Calculated properties

MACE-MPA-0 (machine-learned potential) gives N-phase sodium niobium oxide a Debye temperature derived from elastic moduli of 436.7 K.
PET-OMat-S (machine-learned potential) predicts that Ti5TaAl2C4 (P3m1) (+2.4% biaxial strain in the (0001) plane) has an atomic volume of 13.3 Å^3/atom.
WC predicts that BaCd2P2 (P-3m1, No. 164) (+1% biaxial strain in the (11-20) plane, other dimensions held) has a conduction-band effective mass of 0.05 m_0.
PBEsol gives Hf3Co3Ge2Si (P-62m) an electronic density of states at the Fermi level N(E_F) of 0.767 states/eV per atom and a spin polarization near the Fermi level of -11.37 %.